Within HSE06 ΔSCF on r2SCAN+rVV10 geometries, a surface Si atom (bonded to 3 N, and to O of the adsorbate; 0.2 Å below the adsorbate-free surface's top heavy atom) beside intact adsorbed HCOOH on clean β-Si3N4(0001) slab (at a coverage of 0.67/nm²) (remark: its lab check passed, but had no case like this; the surface is metastable, as it has a lower form; at best metastable, as a reacted form is lower) is found to have an EB(Si 2p3/2) (adsorbate-free surface E_vac = 0, calibrated to one experimental line) of 106.61 eV and a Si 2p3/2 chemical shift referenced to the substrate's own Si 2p3/2 line of -0.21 eV. A surface Si atom (bonded to 3 O, and to C of the adsorbate; 1.4 Å below the adsorbate-free surface's top heavy atom) beside reacted CF2 (turned into CF3 (with F from the slab, on Si)) on F-covered α-cristobalite SiO2(101) (F coverage = 4.9 nm⁻²) (at a coverage of 0.61/nm²) was studied in PBEsol ΔSCF on r2SCAN+rVV10 geometries (remark: its lab check passed, but had no case like this; other products may be lower), where its EB(Si 2p3/2) (adsorbate-free surface E_vac = 0, calibrated to one experimental line) equals 109.14 eV and its Si 2p3/2 chemical shift referenced to the substrate's own Si 2p3/2 line equals -0.36 eV. Within PBEsol ΔSCF on r2SCAN+rVV10 geometries, a surface Si atom (bonded to 4 Ni and Si, and to Si of the adsorbate; 0.1 Å above the adsorbate-free surface's top heavy atom; one of 2 alike) beside intact adsorbed SiCl2 on clean NiSi(010) surface (indexed in Pnma with b as the shortest axis) (at a coverage of 0.89/nm²) (remark: its lab check passed, but had no case like this; the thin slab distorts; the surface is metastable, as it has a lower form; at best metastable, as a reacted form is lower) is found to have a Si 2p3/2 core-level binding energy relative to EF (calibrated against one experimental peak) of 99.29 eV and a Si 2p3/2 chemical shift referenced to the substrate's own Si 2p3/2 line of -0.48 eV. A surface Si atom (bonded to Si and 4 Ti, and to Ti of the adsorbate; 0.1 Å below the adsorbate-free surface's top heavy atom; one of 2 alike) beside intact adsorbed TiF4 on bare (001) surface of C54-TiSi2 (at a coverage of 0.64/nm²) was studied in r2SCAN ΔSCF on r2SCAN+rVV10 geometries (remark: its lab check passed, but had no case like this; the thin slab distorts; the surface is metastable, as it has a lower form), where its Si 2p3/2 core-level binding energy relative to EF (calibrated against one experimental peak) equals 98.90 eV, its Si 2p3/2 chemical shift referenced to the substrate's own Si 2p3/2 line equals -0.07 eV, its ΔBE_initial(Si 2p3/2) vs. substrate peak equals 0.04 eV and its final-state component of the Si 2p3/2 CLS (referenced to the substrate line) equals -0.11 eV. Within PBEsol ΔSCF on r2SCAN+rVV10 geometries, a surface Si atom (bonded to 3 Si, and to Si of the adsorbate; 1.0 Å below the adsorbate-free surface's top heavy atom) beside reacted SiMe3Cl (split into C3H9Si (on Si) and Cl (on Si)) on clean Si(111)(2×2), adatom–rest-atom model (at a coverage of 0.65/nm²) (remark: its lab check passed, but had no case like this; the real surface's full reconstruction is left out; other products may be lower) is found to have an EB(Si 2p3/2) (adsorbate-free surface E_vac = 0, calibrated to one experimental line) of 104.08 eV and a Si 2p3/2 chemical shift referenced to the substrate's own Si 2p3/2 line of -0.15 eV.